Nb₂PtS₅ [C2/m] / DFT (r2SCAN) / reflectivity at 450 nm: 38 % / reflectivity at 550 nm: 34 % / reflectivity at 633 nm: 32 % / reflectivity at 650 nm: 31 %
Ti₄Co₃Ni [R3̄m] / DFT (r2SCAN) / reflectivity at 450 nm: 52 % / reflectivity at 550 nm: 45 % / reflectivity at 633 nm: 45 % / reflectivity at 650 nm: 46 %
NiIr₃ [I4/mmm] / DFT (r2SCAN) / reflectivity at 450 nm: 74 % / reflectivity at 550 nm: 73 % / reflectivity at 633 nm: 76 % / reflectivity at 650 nm: 76 %
La₂Pt₄InGe₃ [P4̄m2] / DFT (r2SCAN) / reflectivity at 450 nm: 40 % / reflectivity at 550 nm: 46 % / reflectivity at 633 nm: 48 % / reflectivity at 650 nm: 50 %